{"compound": "hafnon (hafnium silicate)", "method": "PBE", "energy of formation [eV per atom]": -3.1, "expt.": "formation enthalpy = -2050.6 kJ/mol (hafnon (zircon structure), 298 K, drop solution calorimetry)"}